Formula; Symmetry; Functional; Total-energy difference E − E_Pmm2 [meV/atom]
cubic CaO6PbSn2; Fm-3m, no. 225; SevenNet-l3i5 (machine-learned potential); 29.35